Compound	Space group	System	Method	Remark	Substitution energy E_sub [eV]
Sn2Sb2Se5	P-3m1	Ge substituting for Sb, 1 in 8	SevenNet-l3i5 (machine-learned potential)	doubtful: it includes the strain energy of another functional's geometry	0.1
UAsTe	P4/nmm, No. 129	P atom occupying a Te lattice site, 1 out of 8	DFT-HSE06	doubtful: it includes the strain energy of another functional's geometry	0.4
Ca4MgAg3	P4/mmm	Li substituting for Ag (site 2 of 3), 1 in 12	DFT-r2SCAN	-	0.4
baddeleyite (ZrO2)	-	Pt atom occupying a Zr lattice site, 1 out of 8	DFT-PBEsol	-	9.9
In3BiSe6	P2_1/m, No. 11	Hf atom occupying a Bi lattice site, 1 out of 4	r2SCAN+rVV10	-	-2.3
Ta4InC2As	P-6m2	Si substituting for As, 1 in 4	PET-OMAD-S (machine-learned potential)	-	0.3
MgZrRhAl	F-43m	Si substituting for Al, 1 in 8	MS1	doubtful: it includes the strain energy of another functional's geometry	1.0
Ba2NH	R3m, No. 160	O atom occupying a N lattice site, 1 out of 7	DFT-PBEsol	-	-3.5
akimotoite (MgSiO3)	R-3, No. 148	W atom occupying a Si lattice site, 1 out of 8	DFT-PBEsol	-	5.1
CsKZnSn	P21/m	Ge substituting for Sn, 1 in 8	DFT-HSE06	-	0.3
InAuTi4C2	P-6m2, No. 187	Pb atom occupying an In lattice site, 1 out of 4	rev-vdW-DF2	doubtful: it includes the strain energy of another functional's geometry	0.2
epsilon-InSe	P-6m2	Cd substituting for In (site 2 of 2), 1 in 16	r2SCAN+rVV10	doubtful	0.8